{"compound": "InAs(110) surface without adsorbates", "system": "recoil ejection of In from the surface, kick along the outward normal to the In atom, which has 3 In-As bonds to the surface and lies 0.72 Å below the highest atom, 1.57 nm² cell at 0 K, one trajectory after a recoil of 6.49 eV", "method": "r²SCAN molecular dynamics", "height of the In atom above its initial position at 16.28 fs [angstrom]": 0.53, "height of the In atom above its initial position at 33.99 fs [angstrom]": 1.06, "height of the In atom above its initial position at 50.29 fs [angstrom]": 1.51, "height of the In atom above its initial position at 71.73 fs [angstrom]": 2.04, "height of the In atom above its initial position at 94.18 fs [angstrom]": 2.58, "height of the In atom above its initial position at 113.84 fs [angstrom]": 3.03}